Calculated properties

## Rh5Sc2SiB2 [P4/mbm, no. 127], hole carriers
r2SCAN with spin–orbit coupling results
remark: The undoped crystal's own electrons and holes change the coefficient by 10 μV/K or more up to 10²¹ per cm³ at 300 K, up to 10²¹ at 600 K and up to 10²¹ at 900 K, and the second set's often at heavier doping and lower temperature too. Those values, of which some even have their sign reversed, hang on the overlap, and on giving electrons and holes the same relaxation time. r2SCAN can close a real gap. HSE06 gives these bands no gap
absolute Seebeck coefficient S(T = 300 K) at doping level N = 1e+18 cm⁻³: -11 uV/K
absolute Seebeck coefficient S(T = 300 K) at doping level N = 1e+19 cm⁻³: -11 uV/K
absolute Seebeck coefficient S(T = 300 K) at doping level N = 1e+20 cm⁻³: -11 uV/K
absolute Seebeck coefficient S(T = 300 K) at doping level N = 1e+21 cm⁻³: -16 uV/K